Computed values

* Bi4Se3Te3 [R3m], +2.4% uniaxial strain along [11-20], other dimensions held: HSE06+D3 calculated smallest direct gap 0.629 eV, energy relative to the unstrained cell 4.202 meV/atom, uniaxial stress, positive in tension 1.749 GPa
* CsPdC2N2Br [I4/mmm], at 4 GPa: LDA calculated smallest direct gap 0.158 eV